Computed values

r2SCAN run on Ca3Ni2Ge3 in Cmcm finished: spectral extent of optical hyperbolicity = 0.00 eV, mean imaginary part of the interband dielectric function from 800 to 2500 nm = 21
r2SCAN run on Nb3Mo2Rh in Cmmm finished: spectral extent of optical hyperbolicity = 0.00 eV, mean imaginary part of the interband dielectric function from 800 to 2500 nm = 66
r2SCAN run on LaPt2As2 in I4/mmm finished: spectral extent of optical hyperbolicity = 0.00 eV, mean imaginary part of the interband dielectric function from 800 to 2500 nm = 23
r2SCAN run on Mg2RhGa6 in P-3m1 finished: spectral extent of optical hyperbolicity = 0.00 eV, mean imaginary part of the interband dielectric function from 800 to 2500 nm = 53
r2SCAN run on Ru2MnAl in P4/mmm finished: spectral extent of optical hyperbolicity = 0.00 eV, mean imaginary part of the interband dielectric function from 800 to 2500 nm = 36
r2SCAN+rVV10 run on Sr4RhCuZn2 in P-6m2 finished: spectral extent of optical hyperbolicity = 0.00 eV, mean imaginary part of the interband dielectric function from 800 to 2500 nm = 26
r2SCAN run on InGa5 in Cmmm finished: spectral extent of optical hyperbolicity = 0.00 eV, mean imaginary part of the interband dielectric function from 800 to 2500 nm = 60
r2SCAN run on Ta2Nb3Mo in Cmmm finished: spectral extent of optical hyperbolicity = 0.00 eV, mean imaginary part of the interband dielectric function from 800 to 2500 nm = 24
r2SCAN run on SrYRu2Si2 in P4mm finished: spectral extent of optical hyperbolicity = 0.00 eV, mean imaginary part of the interband dielectric function from 800 to 2500 nm = 22
r2SCAN run on Ca3LaIn4 in P4/mmm finished: spectral extent of optical hyperbolicity = 0.00 eV, mean imaginary part of the interband dielectric function from 800 to 2500 nm = 30
r2SCAN run on Sc5HfAl4 in P4/mmm finished: spectral extent of optical hyperbolicity = 0.00 eV, mean imaginary part of the interband dielectric function from 800 to 2500 nm = 29
r2SCAN+rVV10 run on In2Bi in Immm finished: spectral extent of optical hyperbolicity = 0.00 eV, mean imaginary part of the interband dielectric function from 800 to 2500 nm = 36
r2SCAN run on Ti2CrAg in P4/mmm finished: spectral extent of optical hyperbolicity = 0.00 eV, mean imaginary part of the interband dielectric function from 800 to 2500 nm = 33
r2SCAN run on DyZnIn in P63/mmc finished: spectral extent of optical hyperbolicity = 0.00 eV, mean imaginary part of the interband dielectric function from 800 to 2500 nm = 27
r2SCAN run on Ti4HgGaN2 in P-6m2 finished: spectral extent of optical hyperbolicity = 0.00 eV, mean imaginary part of the interband dielectric function from 800 to 2500 nm = 42
r2SCAN+rVV10 run on La4PSe3 in I4/mmm finished: spectral extent of optical hyperbolicity = 0.00 eV, mean imaginary part of the interband dielectric function from 800 to 2500 nm = 2.1